Simulation summary

AlEt3 adsorbed on TiN(111), with a full layer of O in the places of the next N, coverage 1.08 per nm², intact
functional: r2SCAN+rVV10
remark: not checked against measurements; an idealized termination; counts from the monomer, though the vapour can be largely dimers; a bond of the surface opens
binding energy to the surface (negative if bound): -1.24 eV

pyridine adsorbed on Si(100)-(2×1), with one Cl on each dimer atom, 0.85 intact molecules per nm²
functional: r2SCAN+rVV10
E_def(surface): 0.00 eV
adsorbate deformation energy: 0.00 eV
adsorbate-surface interaction energy relative to the deformed fragments: -0.30 eV
nonlocal dispersion contribution to the adsorption energy: -0.20 eV

clean (111) surface of copper, reaction Hf(NMe2)4 → C8H23HfN4* + H* (by C-H scission; Hf(NMe2)4 = tetrakis(dimethylamido)hafnium) at a full inhibitor layer of ethanethiol (bound by EtSH → C2H5S* + ½ H2; 6.1 per nm²), less one molecule per cell,, 1.48 nm² periodic slab, gas held at 10 Pa
functional: transition-state theory on optB88-vdW//r2SCAN+rVV10
remark: not checked against measurements; a product has no bond to the surface, and might desorb; an unconfirmed saddle; assumes that the H is carried off; with estimated vibrations
log10 of the net rate per site in s⁻¹ at 150 °C, ignoring competing reactions: -11.3
log10 of the net rate per site in s⁻¹ at 250 °C, ignoring competing reactions: -10.2
log10 of the net rate per site in s⁻¹ at 350 °C, ignoring competing reactions: -9.4

reaction Al(C2H5)2* + RuCl4* → Al(C2H5)2Cl* + RuCl3* on the Al-terminated RuAl(100) surface
functional: harmonic transition-state theory on rev-vdW-DF2
remark: this method missed its lab check on barriers
200 °C forward rate constant per site at unit coverages, log10(k/s⁻¹): 11.1
300 °C forward rate constant per site at unit coverages, log10(k/s⁻¹): 11.3
400 °C forward rate constant per site at unit coverages, log10(k/s⁻¹): 11.5

otherwise H-covered (11-20) surface of 4H-SiC, reaction SiH3* → SiH3(g) (desorption of a radical) at a surface Si atom, neighbouring C site occupied by H, cell area 1.07 nm²
functional: HSE06-D3(BJ)//r2SCAN+rVV10
remark: not checked against measurements
calculated desorption energy: 3.37 eV

O/Ge(100), coverage 0.8 O nm⁻², adsorbed on the clean p(2×2) buckled-dimer reconstruction, removal of one surface atom as GeO(g), simulation cell with a 1.28 nm² cross-section parallel to the surface
functional: r2SCAN+rVV10
remark: not checked against measurements; a rebuilt layer, which a real surface needn't reach; an upper bound
lowest removal energy found among the sites, with any ligands supplied by the surface: 3.58 eV

single F-for-Ti substitution 1.0 Å under the terminating Si plane of C54 TiSi2(111), indexed with a < b < c, F off-site after relaxation
functional: RPBE on rescaled rev-vdW-DF2 geometries
remark: the same calculation in rev-vdW-DF2 missed its lab check on pure metals; the clean surface is partly reconstructed
ΔE for host + HF(g) → host with F replacing one Ti + ½ H2(g) + Ti(s): 1.48 eV
solute segregation energy (zero at the corresponding site 4.7 Å deep, negative where this site is more stable): -3.17 eV

reaction [Ru(H2O)6]³⁺ + C3H4N2 ⇌ [Ru(C3H4N2)(H2O)5]³⁺ + H2O in aqueous solution, ligand, in any protonation state: imidazole
functional: r2SCAN-D4/SMD//B3LYP-D4 with 12 explicit outer waters
remark: the same calculation in ωB97M-V/SMD missed its lab check; the method's mean absolute error on like measurements is 1.9 log units
log K for binding at 25 °C: 7.8

bare Mo(110), isopropoxodimethylaluminium adsorbed, 1.12 nm² cell
functional: r2SCAN+rVV10
nearest-neighbour distance from the molecule's Al to surface Mo: 2.70 Å
nearest-neighbour distance from the molecule's O to surface Mo: 2.21 Å
nearest-neighbour distance from the molecule's C to surface Mo: 2.50 Å
relative lengthening of the molecule's most elongated Al-O bond upon adsorption: 11 %
adsorbate net charge from Bader analysis: -0.39 e

α-quartz SiO2(0001) slab with a geminal hydroxyl coverage of 9.7 OH/nm², ordered monolayer of the aminosilane C15H35NSi (O-H* + R-SiMe2(NMe2) → O-SiMe2R* + HNMe2, R = undecyl), packing density 2.44 molecules/nm², 2 per supercell
functional: rev-vdW-DF2
remark: this kind of calculation missed its lab check
monolayer thickness d between the uppermost atoms of the uncoated substrate and of the molecules, neglecting H: 9.4 Å

reaction RuCp2* → Ru(cyclo[CCHCHCHCH])(Cp)* + H* on Ru(0001) precovered with 10.1 O per nm², 1.59 nm² of surface per periodic cell
functional: RPBE//rev-vdW-DF2
remark: includes a transfer of charge that depends on the cell, and is probably overstated; the barrier may be too low, as DFT didn't follow the whole path
transition-state energy relative to the adsorbed reactant: 1.16 eV

F-terminated amorphous Al2O3 (7.2 F nm⁻²), reaction SiMe3(NMe2) → SiMe3* + NMe2* (SiMe3(NMe2) = (dimethylamino)trimethylsilane), cell footprint 1.11 nm²
functional: HSE06-D3(BJ)//r2SCAN+rVV10
remark: r2SCAN+rVV10 missed its lab check on barriers; one patch of a glass that a learned potential made; the slab has a lower form
activation barrier relative to the adsorbed state: 2.18 eV
transition-state energy referenced to the reactants at infinite separation: 0.26 eV

electron-induced heterolytic dissociation Ni(CO)3 → Ni(CO)2⁻ + CO⁺ in the gas phase
functional: CCSD(T)//ωB97X-D3(BJ)
remark: not checked against measurements; spin-contaminated
thermochemical threshold Eth(0 K): 15.06 eV

Pb2ZrTiO6 (space group R3m), As on O's site, on the 9b site with 1 Zr + 1 Ti + 1 Pb neighbours at a mean 2.19 Å
functional: r2SCAN with HSE06 band edges
remark: an unsure finite-size correction; the host's gap is unsure; this method missed its lab check
transition level (5+/3+) above Ev: 2.10 eV
transition level (5+/3+) below Ec: 1.78 eV

O-site vacancy in amorphous quaternary In–Ga–Zn–O, In:Ga:Zn = 2:1:3, average over 5 sites with 2 In + 2 Zn around the O site, EF at the CBM, relative to ½O2
functional: DFT-HSE06
remark: a learned potential made the glass; not checked against measurements
ΔEf (charge +2): 3.19 eV

substitutional defect Al_Se in an unsupported 2H-WSe2 sheet one monolayer thick
functional: DFT-HSE06
remark: such values missed their lab check
acceptor level (0/1−) above Ev: 1.07 eV
acceptor level (0/1−) below Ec: 1.01 eV
vacuum-aligned ε(0/-1): -4.41 eV
double acceptor level (1−/2−) above Ev: 2.53 eV
double acceptor level (1−/2−) below Ec: -0.45 eV
vacuum-aligned ε(-1/-2): -2.95 eV

ZnInGaO4 (indium gallium zinc oxide) (space group R3m, No. 160), As_Ga, ordered model, q = 0, orientational average
functional: HSE06 (partly with r2SCAN force constants) + T-matrix and Boltzmann transport
remark: the same calculation in r2SCAN missed its lab check; the real, disordered material conducts heat much less well
critical defect concentration for a 10% drop in κL at 300 K: 1.4e+19 per cm³
critical defect concentration for a 50% drop in κL at 300 K: 3.4e+20 per cm³

gaseous GeH2(iBu), name: dihydrido(isobutyl)germanium
functional: binary-encounter-Bethe (BEB) theory on Hartree-Fock orbitals with an ωB97M-V threshold
remark: not checked against measurements
total electron-impact ionization cross section at 50 eV: 14.4 Å²
total electron-impact ionization cross section at 70 eV: 15.0 Å²
total electron-impact ionization cross section at 100 eV: 14.3 Å²
total electron-impact ionization cross section at 200 eV: 11.1 Å²
total electron-impact ionization cross section at 500 eV: 6.34 Å²
total electron-impact ionization cross section at 1000 eV: 3.80 Å²

ZnO (zinc oxide), nearest-neighbor V_O–V_O pair, charge-state-specific ground-state geometry
functional: DFT-r2SCAN
remark: the pair may not be bound; not checked against measurements
relaxation volume in charge state 0: -18.2 Å3
slope of the defect formation energy versus biaxial strain in the (001) plane (tensile positive) for charge state 0: 200 meV/%
dE_f/dε for uniaxial stress ∥ [100] (ε > 0 in tension, q = 0, min. over orientations): 49 meV/%
rate of change of the formation energy with uniaxial-stress tensile strain along [100], q = 0, highest value over orientations: 55 meV/%

Ta(CH3O)(NH3)* dissociation into Ta(NH3)* + CH3O* on the nitrogen-terminated (10-11) surface of ε-TaN
functional: r2SCAN+rVV10//rev-vdW-DF2
remark: the same calculation in rev-vdW-DF2 missed its lab check
transition-state energy relative to the adsorbed reactant: 1.07 eV

RuCp2 adsorbed on Ir(111), with a quarter layer of O in fcc hollows (2×2), 0.98 intact molecules per nm²
functional: vdW-DF2
remark: not checked against measurements; partly dissociated, with a bond stretched by over 18%
binding energy to the surface (negative if bound): -0.69 eV

β-silicon nitride (space group P6_3/m, No. 176), Au_Si, charge-state-specific ground-state geometry
functional: DFT-HSE06
remark: not checked against measurements
lowest principal value of the force dipole tensor at defect charge q = -3, Fermi level at the top of the valence band (positive when it dilates the crystal): 13.3 eV
intermediate principal value of the elastic dipole tensor (positive = expansive) for charge state -3, Fermi level at the VBM: 25.2 eV
largest principal value of the elastic dipole tensor in charge state -3 with the Fermi level at the VBM (positive for lattice expansion): 29.4 eV

non-crystalline In–Ga–Zn oxide with [In]:[Ga]:[Zn] = 1:3:6, O atom (bonded to 1 In and 3 Zn; 3.40 Å from the defect) at an O vacancy (charge +2; the missing O was bonded to 2 In, 1 Ga and 1 Zn; nearest metals In at 2.0 Å, Zn at 2.2 Å, Ga at 2.3 Å, In at 2.7 Å and Zn at 3.3 Å)
functional: LAK on r2SCAN geometries
remark: such values missed their lab check; a learned potential made the glass; includes a lasting rearrangement of the glass
oxygen-17 quadrupolar coupling C_Q: -2.08 MHz

reaction TiHF(g) + e⁻ → TiF⁻(g) + H(g)
functional: ωB97M-V//ωB97X-D3(BJ)
remark: not checked against measurements
thermochemical threshold Eth(0 K): 1.89 eV